- SiH2I2 adsorbed on Si-terminated tetragonal WSi2(112): detailed balance with unit sticking on r2SCAN+rVV10//rev-vdW-DF2 (remark: the same calculation in rev-vdW-DF2 missed its lab check on binding energies) log10 of the desorption rate constant in s⁻¹ (200 °C) 10.4, log10 of the desorption rate constant in s⁻¹ (300 °C) 11.4, log10 of the desorption rate constant in s⁻¹ (400 °C) 12.1
- amorphous In-Zn oxide (In:Zn = 5:1), In atom (bonded to 6 O at 2.12 to 2.41 Å), defect-free, quenched sample 1: r2SCAN with semicore states (remark: such values missed their lab check, which had only other elements; a learned potential made the glass) quadrupole coupling C_Q of ¹¹⁵In -232 MHz
- dissociation step *Rh(CH<sub>2</sub>CHCH<sub>2</sub>)<sub>3</sub> → *Rh(CH<sub>2</sub>CHCH<sub>2</sub>)<sub>2</sub> + *CH<sub>2</sub>CHCH<sub>2</sub> on O/Rh(111) with 5.1 O atoms per nm² already on the surface, slab cell with a surface area of 1.57 nm²: harmonic transition-state theory on RPBE//rev-vdW-DF2 (remark: only an estimate, as no saddle converged; may be too fast, as any rise to the separated fragments isn't counted; the reactant is unbound in this method, so this means little) log10 of the forward rate constant in s⁻¹ (200 °C) 5.6, log10 of the forward rate constant in s⁻¹ (300 °C) 6.8, log10 of the forward rate constant in s⁻¹ (400 °C) 7.7
- Σ7 (321) twin boundary in B20 CoSi: r2SCAN + Landauer transport (remark: this method missed its lab check on pure metals' clean boundaries; sensitive to the cell, as the crystal has few channels; may not be converged) specific resistance 36.1 fΩ m², mean electron reflection probability 70.6 %, Landauer conductance per area 0.01953 ×10¹⁵ S/m²
- baddeleyite-type hafnium oxide, phosphorus at an interstitial site (P<sub>i</sub>): DFT (r2SCAN) distance from the P atom to its nearest neighbour, O (charge +5) 1.63 Å, distance from the P atom to its nearest neighbour, O (charge +3) 1.59 Å, distance from the P atom to its nearest neighbour, O (charge +1) 1.73 Å, distance from the P atom to its nearest neighbour, O (charge -1) 1.76 Å, distance from the P atom to its nearest neighbour, Hf (charge -3) 2.42 Å
- gas-phase dissociation Ru(CO)2(CNMe) → Ru(CO)(CNMe) + CO, CNMe: methyl isocyanide: CCSD(T)//ωB97X-D3(BJ) (remark: not checked against measurements; a ground state's spin is unsure) bond dissociation energy at 0 K 1.81 eV
- wz-ZnO with a cation-site Mg concentration of 16.7%, (0001) film, +1% biaxial strain, one Zn<sub>40</sub>Mg<sub>8</sub>O<sub>48</sub> SQS, single-domain: DFT (r2SCAN) (remark: not checked against measurements) elastic constant C11 205 GPa, elastic constant C12 119 GPa, elastic constant C13 106 GPa, elastic constant C33 188 GPa, elastic constant C44 43 GPa
- amorphous 3:1:2 indium-gallium-zinc oxide, In atom (neighbours O at 2.05, 2.06, 2.14, 2.14 and 2.20 Å; nearest metal In at 3.23 Å; 2.59 Å from the defect) at an O vacancy (charge +2; the missing O was bonded to 3 In; nearest metals In at 2.1 Å, In at 2.2 Å, In at 2.6 Å, In at 2.7 Å and Zn at 3.6 Å): HSE06 ΔSCF on r2SCAN geometries (remark: not checked against measurements; a learned potential made the glass; without the cell's charged background, about 0.2 eV higher per unit of positive charge) core-level In 3d binding-energy shift (relative to its element's mean in the defect-free film) 0.51 eV
- a free-standing (101) film of 5 cation layers cut from non-polar orthorhombic (Pbcn) ZrO2, indexed on a 5.0 × 5.6 × 5.2 Å cell, bare: r2SCAN+rVV10 (remark: not checked against measurements; the Pbcn crystal isn't quite a minimum; the film left that phase as it relaxed, and what it became depends on the search) mean bond length in cation layer 1 (counted from the face with the higher vacuum level) 2.112 Å, mean bond length in cation layer 2 (counted from the face with the higher vacuum level) 2.125 Å, mean bond length in cation layer 3 (counted from the face with the higher vacuum level) 2.164 Å, mean bond length in cation layer 4 (counted from the face with the higher vacuum level) 2.188 Å, mean bond length in cation layer 5 (counted from the face with the higher vacuum level) 2.123 Å
- H_i in a-In-Ga-Zn-O (In:Ga:Zn = 5:1:6), electron chemical potential at the CBM, ½H<sub>2</sub> as the reservoir: HISS (remark: a learned potential made the glass; not checked against measurements; some of its traps are shallow in r2SCAN, and may ionise in a larger cell) standard deviation over sites of the formation energy (charge -1) 0.46 eV
- CHNH<sub>2</sub>* → CHNH* + H* on Ni/Si-terminated NiSi(111): optB88-vdW//rev-vdW-DF2 (remark: not checked against measurements) reaction energy (each species adsorbed separately) -0.38 eV
- ordered Hf<sub>0.5</sub>Zr<sub>0.5</sub>O<sub>2</sub> in Pc, nitrogen on the oxygen site (N<sub>O</sub>), polar orthorhombic phase, Hf and Zr in alternate (001) planes, charge 0, spin 1/2, on the O site with 2 Hf and 1 Zr at a mean 2.11 Å, about C1 symmetry, nucleus: O with 2 Zr at 2.13 to 2.26 Å and 2 Hf at 2.14 to 2.24 Å, 2.78 Å from the atom with the most spin: DD-PBE0 on HSE06 geometries (remark: this charge is never the stable one) isotropic ¹⁷O hyperfine coupling a -11.1 MHz, axial ¹⁷O hyperfine coupling b (A∥ = a + 2b) -4.49 MHz, quadrupole coupling eQVzz/h of ¹⁷O -1.56 MHz, net spin on the atom (in its Voronoi cell) 0.026 electrons
- interstitially incorporated O<sub>2</sub> molecule in amorphous gallium-zinc oxide (Ga:Zn molar ratio of 2:1), charge -2, as a peroxide ion, with O bonded to Ga at 1.99 Å, Ga at 2.14 Å, Zn at 2.17 Å, and O bonded to Ga at 2.07 Å, Zn at 2.19 Å: DFT (r2SCAN) (remark: a learned potential made the glass) O-O bond length 1.495 Å, highest harmonic wavenumber of the defect's atoms, with the host held 849 cm-1, mean Bader charge of that O -0.73 e
- otherwise H-covered Si(001)-2×1, reaction SiH2Cl2(g) → SiH2Cl* + Cl* (dissociative adsorption; SiH2Cl goes to the C atom and Cl to the Si atom) at the two atoms of one dimer (bare Si and bare C), 2.36 nm² cell: transition-state theory on HSE06-D3(BJ)//r2SCAN+rVV10 (remark: r2SCAN+rVV10 missed its lab check on barriers) log10 of the rate of crossing the barrier in s⁻¹ (from the gas at 1 Torr, per free site, 600 °C) 4.3, log10 of the rate of crossing the barrier in s⁻¹ (from the gas at 1 Torr, per free site, 800 °C) 3.8, log10 of the rate of crossing the barrier in s⁻¹ (from the gas at 1 Torr, per free site, 1000 °C) 3.6
- clean W(110) surface, C atom (bonded to 3 C and Ru; one of 2 alike) of intact adsorbed tricarbonyl(2,3-dimethylbutadiene)ruthenium, areal coverage of 0.88 per square nanometer: PBEsol ΔSCF on r2SCAN+rVV10 geometries (remark: its lab check passed, but had no case like this; at best metastable, as a reacted form is lower; a charge-transfer final state, so the main line may lie higher) core-level C 1s binding energy (from the Fermi level, calibrated to one measured line) 285.08 eV
- wurtzite AlN with Sc on 45.8% of the cation sites, stress-free, one quasi-random Al26Sc22N48 cell: r2SCAN+rVV10 volume per cation site 23.77 Å³, c/a ratio 1.473, mean internal parameter u 0.4080